Computed values

an O vacancy with added NH near the interface of amorphous HfO2 on amorphous In2O3 (5.4 Å into the amorphous HfO2 from interface 1) was studied in TASK (remark: one site in one model; a metastable level in HSE06; the passivant doesn't stay bonded at the defect; includes a wider rearrangement of the stack; the same calculation in HSE06 missed its lab check), where its (+4/+3) charge transition level above the a-In₂O₃ VBM equals 1.12 eV.